{"formula": "amorphous SiO2 slab with an areal density of 4.1 OH per nm²", "case": "etch step (*O)2Si(OH)2 + HF(g) + H2O(g) → (*O)2SiF(OH) + H2O(g) + H2O(g) (HF replacing OH, with H2O as the proton's relay), initial Si site coordination: 4 O at 1.60/1.63/1.64/1.64 Å, A_cell = 1.45 nm²", "xc": "transition-state theory on ωB97M-V//r2SCAN+rVV10", "remark": "r2SCAN+rVV10 missed its lab check on barriers; one patch of a glass that a learned potential made; one site of one small amorphous model; the products lie above the transition state; the surface is metastable, as it has a lower form", "log10 of the unimolecular rate constant in s⁻¹ at 25 °C, adsorbed state to transition state": 0.2, "log10 of the unimolecular rate constant in s⁻¹ at 250 °C, adsorbed state to transition state": 4.8, "log10 of the unimolecular rate constant in s⁻¹ at 600 °C, adsorbed state to transition state": 7.3}
{"formula": "otherwise clean Si0.5Ge0.5(001)-2×1 with its in-plane lattice constant fixed to that of Si (strain −2.0%)", "case": "reaction BH* → B* + H* (decomposition of an adsorbed fragment; the group's H moves to a surface Ge atom that is bonded to its site) bridging neighbouring atoms of two dimers in one row (Si and Si), A = 2.36 nm² per surface cell", "xc": "transition-state theory on HSE06-D3(BJ)//r2SCAN+rVV10", "remark": "r2SCAN+rVV10 missed its lab check on barriers; one random arrangement of the alloy; the reference surface relaxed to a lower form; the surface rearranged as it relaxed", "log10 of the rate coefficient for crossing the barrier, in s⁻¹, at 400 °C": -2.3, "log10 of the rate coefficient for crossing the barrier, in s⁻¹, at 600 °C": 1.3, "log10 of the rate coefficient for crossing the barrier, in s⁻¹, at 800 °C": 3.6, "log10 of the rate coefficient for crossing the barrier, in s⁻¹, at 1000 °C": 5.2}